We ran LAK on r²SCAN geometries on an O atom (neighbours Ga at 1.81 Å (which has 4 O), Ga at 1.83 Å (4 O); 2.63 Å from the defect) at an O vacancy holding one H (charge +1; as H on metal; the missing O was bonded to 1 In, 2 Ga and 1 Zn; nearest metals Ga at 1.7 Å, In at 2.5 Å, Ga at 2.6 Å, Zn at 2.7 Å and Ga at 3.4 Å) in low-density a-InGaZnO4 (ρ = 5.53 g/cm³) (remark: such values missed their lab check; a learned potential made the glass; the sign means little, as η is near 1) and found that its ¹⁷O C_Q is 4.78 MHz and its asymmetry parameter η of the electric field gradient tensor is 0.96.